CaF2-type nickel disilicide, (311) surface, 4.9 Å film by GGA-PBEsol → density of states within about 0.2 eV of the Fermi level 0.434 states/eV per atom